Simulation summary

## reaction Mo(PhMe)2(g) + 14 H2O2(g) → Mo(s) + 14 CO2(g) + 22 H2(g)
CCSD(T) with measured sublimation enthalpies results
ΔH(298 K) of reaction: -39.62 eV

## reaction Ru(CH2CHCH2)2(cod)(g) + 7 N2H4(g) → Ru(s) + 14 HCN(g) + 18 H2(g), cod: 1,5-cyclooctadiene
ωB97M-V with measured sublimation enthalpies results
remark: this method missed its lab check
ΔH(298 K) of reaction: 11.56 eV

## reaction Rh(CH2CHCH2)(CO)2(g) + 3/2 N2H4(g) → Rh(s) + 3 HCN(g) + 2 CO(g) + 4 H2(g)
ωB97M-V with measured sublimation enthalpies results
remark: this method missed its lab check
ΔH(298 K) of reaction: 2.41 eV

## the reaction Ir(C2H4)2(acac)(g) + 3/2 HCHO(g) → Ir(s) + 7/2 C2H4(g) + 7/2 CO(g) + 2 H2(g), acac: acetylacetonate
CCSD(T) with measured sublimation enthalpies results
ΔH(298 K) of reaction: 2.13 eV